DFT results

Q: What does LDA on rescaled PBEsol geometries give for the (6 -1 1) face of AlRu (Pm-3m, no. 221) (unreconstructed, vicinal to Al-ended (100), third lowest-energy edge termination in PBEsol at midway chemical potentials, whose least coordinated atom is Al with 7 neighbours, with 1 fewer Al atom per period than the crystal and its terraces would have) (remark: not checked against measurements)?
A: The γ_surf (chemical potentials midway between the pure elements' limits) is 2.07 J/m².

Q: What does LDA on r2SCAN+rVV10 geometries give for a vacuum-separated HfO2 (110) slab containing 6 cation planes and constructed from the tetragonal structure (space group P42/nmc) (indexed on a 3.6 × 3.6 × 5.2 Å cell, with 1 H2O taken up on each face per 26 Å² cell) (remark: the same calculation in r2SCAN+rVV10 missed its lab check; it may have no barrier to the lower form; only metastable)?
A: The γ_surf (mean of both faces, relative to the crystal and free H2O at 0 K) is 0.71 J/m².

Task: estimate the r2SCAN on r2SCAN+rVV10 geometries result for a free-standing Hf0.5Zr0.5O2 slab (parent phase: monoclinic P21/c, orientation: (111), cation layers: 5) (Hf and Zr in alternate planes, at +1.5% biaxial strain, bare) (remark: not checked against measurements).
Answer: γ_surf (mean of both faces, relative to the equally strained crystal) 1.47 J/m², total energy referenced to the zero-strain bulk monoclinic phase (space group P21/c) 471.0 meV per cation, energy of the equally strained parent crystal relative to the unstrained bulk monoclinic (P21/c) phase 9.1 meV per cation and unsigned vacuum potential jump ΔV_vac between opposite faces 0.00 eV

Task: estimate the r2SCAN+rVV10 on rescaled PBEsol geometries result for the (3 -1 1) face of Ir (Fm-3m, no. 225) (unreconstructed, vicinal to (100)) (remark: not checked against measurements).
Answer: γ_surf 3.52 J/m²

Q: What does HSE06 on r2SCAN+rVV10 geometries give for a slab model of the orthorhombic Pca21 ZrO2 (010) surface (free-standing, 6 cation layers) (polar axis c, with 1 HCl taken up on each face per 27 Å² cell) (remark: not checked against measurements)?
A: The γ_surf (mean of both faces, relative to the crystal and free HCl at 0 K) is 0.63 J/m², the formation energy relative to monoclinic P21/c bulk and gas-phase HCl at 0 K is 239.4 meV per cation, the bulk energy of the parent phase with respect to monoclinic P21/c bulk is 62.7 meV per cation and the mean HCl uptake energy per molecule, relative to the adsorbate-free film (negative if downhill) is -1.861 eV.

Task: estimate the PBEsol on r2SCAN+rVV10 geometries result for a free-standing θ-Al2O3(001) slab (C2/m) with 6 cation layers (indexed on a 11.8 × 2.9 × 5.6 Å cell, 2×1 cell, with 1 × (O replaced by 2 Cl) on each face per 34 Å² cell) (remark: not checked against measurements).
Answer: γ_surf (mean of both faces, relative to the crystal and free HCl and H2O at 0 K) 1.06 J/m², energy relative to the bulk α (corundum, R-3c) phase and free HCl and H2O at 0 K 282.5 meV per cation, energy of the crystal that it was cut from relative to the bulk α (corundum, R-3c) phase 94.7 meV per cation, oxygen-to-chlorine substitution energy of the bare film per O replaced by 2 Cl (reactant HCl, byproduct H2O, negative if favorable) -2.764 eV and unsigned vacuum potential jump ΔV_vac between opposite faces 0.00 eV

Q: What does r2SCAN+rVV10//rev-vdW-DF2 give for the (110) Rh2Si surface (Pnma, no. 62) (outer planes as cut: Rh/Rh/Rh/Si at depths of 0.0/0.2/0.6/0.8 Å, axes: 5.5 × 3.9 × 7.4 Å) (remark: not checked against measurements)?
A: The γ_surf (at mid-range chemical potentials) is 2.88 J/m².

Q: What does r2SCAN+rVV10 give for the 6-cation-layer α-Ga2O3(0001) slab (corundum, R-3c) in vacuum (indexed on a 5.0 × 5.0 × 13.4 Å cell, with 1 HF taken up on each face per 22 Å² cell) (remark: not checked against measurements)?
A: The γ_surf (mean of both faces, relative to the crystal and free HF at 0 K) is 0.34 J/m², the energy relative to the bulk β (C2/m) phase and free HF at 0 K is 74.0 meV per cation, the energy of the crystal that it was cut from relative to the bulk β (C2/m) phase is -1.3 meV per cation and the mean HF uptake energy per molecule, relative to the adsorbate-free film (negative if downhill) is -1.570 eV.